Computed values

Compound, Symmetry, System, Theory, Remark, Result
RbAlF4, "P4/mmm, no. 123", -, PET-MAD-S 1.6 (machine-learned potential), -, formation energy -3.7 eV/atom
BaIrCuZn, R3m, -, PBEsol+U, -, volume 22 Å³/atom
BiSb3S4Te2, Cm, -, rVV10, -, formation energy -0.3 eV/atom
TiZrTaS6, "P3m1, no. 156", -, LDA, doubtful: it includes the strain energy of another functional's geometry, formation energy -1.4 eV/atom
NbZnIn2, "P4/mmm, no. 123", -, LDA, -, formation energy 0.0 eV/atom
KMgAgTe2, "I-4m2, no. 119", -, LC-ωPBE, -, computed smallest direct gap 6.729 eV
SrCaSi, "P42/mmc, no. 131", -, r2SCAN, -, lattice constant a 5.246 Å; lattice constant c 7.405 Å; density 2.539 g/cm³; mean distance to the nearest neighbour 3.210 Å
MgZnO2, Pmmn, "+3% biaxial strain in the (100) plane, other dimensions held", PET-MAD-S 1.6 (machine-learned potential), -, "energy relative to the unstrained cell 20.39 meV/atom; mean in-plane stress, positive in tension 10.70 GPa"